compound; system; theory; remark; shortest bond length W-W [Å]; longest bond length W-W [Å]; bond length W-C (to the adsorbate) [Å]
uncovered (110) face of tungsten; "surface W atom (bonded to 10 W, and to C of the adsorbate; level with the adsorbate-free surface's top heavy atom; one of 2 alike) beside intact adsorbed PhSH, surface coverage 0.88 nm⁻²"; r2SCAN+rVV10; at best metastable, as a reacted form is lower; 2.66; 3.19; 2.45